Calculated properties

crystal	symmetry	theory	remark	result	observed
ZnCN$_2$ (zinc carbodiimide)	I$\bar{4}$m2	DFT-r2SCAN	-	highest vibration at Γ, without the longitudinal shift 2102 cm⁻¹; strongest Raman line between 120 and 400 cm⁻¹ 386 cm⁻¹; scattering efficiency of the strongest Raman line between 120 and 400 cm⁻¹ 16.2 10⁻⁹ per cm and steradian; scattering efficiency of all the Raman lines between 120 and 400 cm⁻¹, longitudinal ones aside 30.0 10⁻⁹ per cm and steradian; share of the strongest Raman line between 120 and 400 cm⁻¹ in the spectrum's area 5 %	-
TlCl (thallous chloride)	Cmcm	r2SCAN+rVV10	-	density 6.54 g/cm³; energy above competing phases 27 meV/atom; cohesive energy 3.02 eV/atom	TlCl (Pm-3m): cohesive energy 117.5 kcal/mol, or 2.548 eV per atom (298 K); TlCl (cubic, Pm-3m): density 7 g/cm³ (293 K)
NaCrSnS$_4$	Pm	DFT-r2SCAN	-	density 3.45 g/cm³; energy above competing phases -1 meV/atom; cohesive energy 3.76 eV/atom	-
LaSnSbO6	P312	DFT-HSE06	-	volume 14.2 Å³ per atom	-
ZrBrCl$_4$	C2	r2SCAN, averaged at 300 K	-	mean hole mass 9.54 mₑ	-
K$_2$TeSe$_2$	Immm	DFT-HSE06	-	theoretical least direct gap 1.23 eV	-
Ni5Be3H	P4/mmm	DFT-r2SCAN	-	volume 8.3 Å³ per atom	-
Mg$_2$In	I4$_1$/amd	DFT-PBEsol	-	volume 22.2 Å³ per atom	-
AgNbMoO$_6$	Ima2	an independent-particle absorption spectrum (r2SCAN, shifted to HSE06's gap)	-	birefringence at 589 nm 0.247; refractive index at 589 nm 2.24; theoretical height of the onset of absorption above the band gap 0.13 eV	-
Cs$_2$AgLaCl$_6$	Fm$\bar{3}$m	r2SCAN+rVV10	-	formation energy -2.22 eV per atom	-
CuI3	Cm	r2SCAN+rVV10	-	density 5.47 g/cm³	-
KBiF4	P4/mmm	DFT-r2SCAN	-	formation energy -2.77 eV per atom	-
Li$_2$BiSeBr$_3$	R3m	r2SCAN, averaged at 300 K	-	mean hole mass 2.43 mₑ	-
K2AlF5	P4/mmm	DFT-r2SCAN	-	theoretical band gap 7.44 eV	-
SbN2F7	Cm	the Bethe-Salpeter equation (on r2SCAN's bands)	-	binding energy of the lowest singlet exciton by the Bethe-Salpeter equation 2.882 eV	-
Fe2P-type barium dichloride	-	r2SCAN+rVV10	-	static dielectric constant 9.6	BaCl2 (Pnma): static permittivity 11.4 (298 K, at 60 MHz)
ferroelectric lithium metatantalate	-	at 0 K, r2SCAN	-	largest clamped Pockels coefficient r 25.11 pm/V; clamped n³r in the best direction 251.8 pm/V; largest clamped n³r over the permittivity along the field 7.57 pm/V	-
CaIn$_2$	P6$_3$/mmc	DFT-r2SCAN	-	share of sunlight that a flat surface absorbs 41 %; plasmonic quality −ε1/ε2 at 633 nm 0.00; reflectance at 633 nm 69 %; transmittance of daylight through a film 10 nm thick 10 %; contrast of the reflectance between polarisations at 633 nm 9 points	-
NaAcS$_2$	R$\bar{3}$m	DFT-HSE06	-	formation energy -2.01 eV per atom	-
Si$_2$P$_6$O$_3$F$_2$	P2	r2SCAN+rVV10 with independent particles and HSE06's gap, where absorption reaches 1 per μm	-	photon energy at which absorption reaches 1 per μm 1.36 eV	-
NaBeF3	P21	r2SCAN+rVV10	-	magnetic moment 0.00 μB per atom	-
LiVMoO$_6$	R3	DFT-HSE06	-	theoretical least direct gap 4.00 eV	-
K$_3$CuAu$_2$Bi$_2$	C2/m	r2SCAN+rVV10	-	theoretical band gap 0.89 eV	-
Ba$_2$IrB	Cmce	DFT-r2SCAN	-	volume 29.9 Å³ per atom	-
InNbF$_6$	P4$_2$/mcm	r2SCAN+rVV10	-	magnetic moment 0.00 μB per atom	-
YNbCo$_2$Ge$_4$	Immm	the learned potential PET-OMATPES (at r2SCAN's structures)	-	formation energy by a learned potential -0.469 eV per atom; height by a learned potential above the mixture, or above the other try 42 meV per atom; pressure by a learned potential at DFT's cell 0.4 GPa	-
Cd$_5$Te$_4$I$_2$	P$\bar{3}$m1	DFT-HSE06	-	theoretical band gap 0.00 eV	-
LuOI	C2/m	r2SCAN+D4	without LO-TO splitting	highest zone-center phonon 551 cm⁻¹	-
TlInSe2	R-3m	r2SCAN+rVV10	-	density 7.42 g/cm³; energy above competing phases 16 meV/atom; cohesive energy 3.25 eV/atom	TlInSe2 (tetragonal, I4/mcm): density 7.18 g/cm³ (single crystal, 293 K)
hexagonal trisodium antimonide	-	r2SCAN+rVV10	-	density 2.75 g/cm³; energy above competing phases -84 meV/atom; cohesive energy 2.11 eV/atom	density 2.69 g/cm³ (Na3As type, X-ray density)
K$_3$Ba$_3$AsP$_2$	Imm2	r2SCAN, of the electrons alone, at long wavelengths	-	birefringence 0.000; refractive index 2.344	-
YGa$_2$	P6/mmm	DFT-r2SCAN	-	density 6.07 g/cm³; states at Fermi level 0.36 per eV per atom	-